DFT results

We ran GGA-PBE on the (100) facet of orthorhombic CsO3Cl (Pmn2_1) (13.1 Å slab) and found that its electron affinity (EA) is 1.1 eV.